Simulation summary

fcc-Rh bicrystal with interstitial O at the asymmetric Σ27 (1 4̄ 1)/(1̄1 4̄ 5) interface, 35.4° misorientation, ML-potential energy ranking 1 of 146 (1 = lowest energy), solute loading 1.09 atoms per nm² / PBEsol (remark: not checked against measurements) / energy of segregation from the most favorable bulk Rh site (negative for exothermic segregation) -2.24 eV